Calculated properties

copper gallium tungsten oxide (CuGaW2O8) (space group P2, no. 3) by PET-MAD-S 1.6 (machine-learned potential) → compression modulus 160 GPa
chromium nickel telluride (CrNiTe2) (space group P-3m1, no. 164) by SevenNet-l3i5 (machine-learned potential) → compression modulus 74 GPa